BEEF-vdW run on monoclinic TaPt2S4Te2 [C2/m], +1.5% biaxial strain in the (001) plane finished: density of states within about 0.2 eV of the Fermi level = 0.587 states/eV per atom
HSE06 hybrid DFT run on cubic RbVBr6 [F-43m] finished: computed band gap = 1.35 eV
rVV10 run on BaSbSe2F [P21/c] finished: energy of formation = -1.79 eV per atom
r2SCAN meta-GGA run on auricupride (Cu3Au) finished: Poisson's ratio (Hill average) = 0.350, longitudinal speed of sound in a polycrystal = 4.347 km/s, transverse speed of sound in a polycrystal = 2.087 km/s, elastic Debye temperature = 296.7 K [lab value: Debye temperature = 285 K (ordered L1_2, calorimetric)]
MACE-MPA-0 (machine-learned potential) run on Sr2RuSe4 [I4/mmm] finished: bulk modulus = 50 GPa
DFT-LDA run on quadruple perovskite YV4Cu3O12 finished: net moment = 0.00 μB per atom
r²SCAN+rVV10 run on CrB-type VB, -3% uniaxial strain along [010] finished: density of states within about 0.2 eV of the Fermi level = 0.275 states/eV per atom, mean Fermi velocity = 3.947 10⁵ m/s
DFT (PBEsol) run on NbMoSi2C4 [P3m1], P3m1 order with 20% unlike pairs finished: density of states within about 0.4 eV of the Fermi level = 0.422 states/eV per atom, energy relative to the P3m1 order with 40% unlike pairs = -91.69 meV/atom
PET-OMat-S (machine-learned potential) run on Nb5Al2C2N [R-3m] finished: shear modulus (Hill average) = 105.9 GPa, Young's modulus (Hill average) = 266.2 GPa, elastic constant C11 = 294.3 GPa, elastic constant C12 = 90.84 GPa, elastic constant C13 = 145.5 GPa, elastic constant C33 = 302.2 GPa
DFT (PBEsol) run on orthorhombic VNi5 [Cmmm], +1.5% uniaxial strain along [001] finished: computed band gap = 0.00 eV
r²SCAN+rVV10 run on orthorhombic CaPb2Hf3O9 [Cmmm], at 3 GPa finished: computed smallest direct gap = 3.590 eV
RPA@r²SCAN run on orthorhombic TiNbRu3Al3 [Pmm2] finished: energy of formation = -0.39 eV per atom